DFT results

Calculations on Hf substituting for Ti in TiNi2Sn (Fm-3m) (1 in 8) with DFT (r2SCAN) yield a near-Fermi-level density of states (DOS, window half-width ≈ 0.4 eV) of 0.599 states/eV per atom.
With DFT (r2SCAN), we obtain for a Be₃O₄Zn(100) slab (#121) (film 4.0 angstroms in thickness) a γ_surf of 3.10 J/m².
Calculations on a Mo₂NbW₃(110) slab (#123) (film 8.9 angstroms in thickness) with hybrid DFT (HSE06) yield a calculated VBM–CBM gap of 0.00 eV.
Calculations on N₂ScZr (#123) with DFT-PBEsol yield a near-Fermi-level density of states (DOS, window half-width ≈ 0.4 eV) of 0.221 states/eV per atom.
With DFT-PBEsol, we obtain for an Ag₂SnZn₂(100) slab (#127) (film 3.9 angstroms in thickness) (remark: doubtful) a WF of 4.11 eV.
Calculations on neutral interstitial bromine in Br₆KNaTe (#149) (27-atom supercell) with DFT (LDA) yield a total spin magnetic moment of the cell of 1 μB and a largest on-site spin moment of 0.342 μB.
Calculations on Cu₃Fr₃Sb₂ (#166) with DFT (r2SCAN) yield a K_0 of 18 GPa.
With DFT (r2SCAN), we obtain for Al₂Cu₈Ga (#2) a near-Fermi-level density of states (DOS, window half-width ≈ 0.4 eV) of 0.254 states/eV per atom.
With MS-B86bl, we obtain for an AlAu₂Sc(110) slab (#225) (film 9.2 angstroms in thickness) a WF of 3.96 eV.
With N12, we obtain for Si substituting for Sn in Ag2HgSnS2Se2 (Fmm2) (1 in 4) a calculated highest occupied to lowest unoccupied eigenvalue gap of 0.027 eV.
Calculations on MnRhSe₄ (#10) with hybrid DFT (HSE06) yield a magnetic moment of 0.43 μB/atom.
With r²SCAN+D3(BJ)-ATM, we obtain for Zn substituting for In (site 1 of 2) in Cu2HgIn2S5 (P1) (1 in 8) a substitutional energy of 0.05 eV.
Calculations on the (11-20) surface of BaLaNO (R3m) (9.4 Å film) with vdW-DF (remark: doubtful: it includes the strain energy of another functional's geometry) yield a γ_surf of 1.18 J/m².
Calculations on Mg6YTi (P4/mmm) with DFT-PBEsol yield a DOS spin polarization near E_F of 2.48 % and a largest on-site spin moment of 1.282 μB.
Calculations on a MgS₂Zn(110) slab (#122) (film 3.9 angstroms in thickness) with DFT (r2SCAN) yield a γ_surf of 0.51 J/m².
With DFT (r2SCAN), we obtain for neutral antisite niobium on the chromium sublattice in CCrNNb (#160) (28-atom supercell, elemental reference states) a ΔE_f of -0.41 eV.